- Cu(111) (Fm-3m)/HgF2(111) (Fm-3m): r2SCAN+rVV10 with HSE06 band edges (remark: this method failed a lab check: a barrier's change between two metals on one substrate) φBn 0.0660 eV, φBp 2.42 eV
- RuB2(110) (Pmmn)/Ba2ZrO4(001) (I4/mmm): r2SCAN+rVV10 with HSE06 band edges (remark: this method failed a lab check: a barrier's change between two metals on one substrate) φBn 2.02 eV, φBp 2.59 eV
- Bi2Te3(0001) (R-3m) deposited on LaAsTe(001) (Pnma): r2SCAN+rVV10 W_sep 0.582 J/m², smallest cross-interface atomic separation 3.47 Å, interface dipole barrier 0.425 eV
- SnO(001) (P4/nmm) deposited on WO3(001) (P4/nmm): r2SCAN+rVV10 W_sep 0.578 J/m², smallest cross-interface atomic separation 2.97 Å, interface dipole barrier -2.27 eV